DFT results

[PBEsol ΔSCF on r2SCAN geometries] alpha-Al2O3 (space group R-3c), Ge on Al's site next to interstitial O, charge -1, atom: Al with 7 O at 1.85 to 2.20 Å, 2.1 Å from the defect (remark: such values missed their lab check, which had only other elements): change in aluminum 2p binding energy from its perfect-crystal value = -0.12 eV
[r2SCAN+rVV10] amorphous Al2SiO5, one N2 molecule, at one cell's bottleneck, in a ring of 4 Al, 2 Si and 6 O atoms, centred 1.57 Å from the nearest atom of the undisturbed glass, closest contact N to O 2.40 Å, at the transition state (remark: a learned potential made the glass; bonds of the glass change; a lower path may be missing): atoms-in-molecules (AIM) net molecular charge = -0.14 e, intramolecular bond length = 1.116 Å, Δr_max of the host atoms = 0.88 Å, deformation energy of the glass = 1.37 eV
[r²SCAN] bulk Ge (Fd-3m) containing In_Ge defects at a site fraction of 1.56% (6.8×10²⁰ cm⁻³), periodic array of neutral dopants, at the undoped r2SCAN lattice, no spin-orbit coupling, conduction band edge taken at L (remark: the same calculation in HSE06 missed its lab check): absorption-edge blueshift = 0.552 eV, hole Drude effective mass = 0.289 m₀, Drude plasma frequency = 1.81 eV
[scalar-relativistic Hartree-Fock] an isolated pair of neutral Zr and Hg atoms, lowest electronic state found, relative to the separate atoms (remark: not checked against measurements): interaction energy at a separation of 1.4 Å = 52.26 eV, interaction energy at a separation of 1.5 Å = 36.25 eV, interaction energy at a separation of 1.6 Å = 25.49 eV, interaction energy at a separation of 1.8 Å = 12.90 eV, interaction energy at a separation of 2 Å = 6.540 eV, interaction energy at a separation of 2.2 Å = 3.236 eV
[B2GP-PLYP-D3(BJ)//ωB97X-D3(BJ)] electron-attachment-induced PH3 loss from gas-phase ScCl3(PH3) giving ScCl3⁻ (remark: not checked against measurements): 0 K thermochemical limit for the reaction = -0.75 eV
[transition-state theory on CCSD(T)//PBE0-D3(BJ)] the gas-phase reaction B(OMe)3 + H2O → B(OH)(OMe)2 + MeOH (remark: not checked against measurements; the barrier from the reactants' complex may be much higher): log10 of the pseudo-first-order rate constant in s⁻¹ at 100 Pa of co-reactant and 200 °C = -8.3, log10 of the pseudo-first-order rate constant in s⁻¹ at 100 Pa of co-reactant and 300 °C = -6.4, log10 of the pseudo-first-order rate constant in s⁻¹ at 100 Pa of co-reactant and 400 °C = -5.0
[r2SCAN-D4//ωB97X-D3(BJ)] gas-phase dissociative electron attachment e⁻ + Mo(CNMe) → Mo + CNMe⁻ (as loosely held pieces), CNMe: methyl isocyanide (remark: not checked against measurements; a ground state's spin is unsure): 0 K thermochemical limit for the reaction = 0.99 eV
[optB88-vdW//rev-vdW-DF2] reaction Ru(acac)2* → Ru(acac)* + acac* on Al-terminated RuAl(100), acac: acetylacetonate (remark: the same calculation in rev-vdW-DF2 missed its lab check): activation energy from the adsorbed reactant = 0.88 eV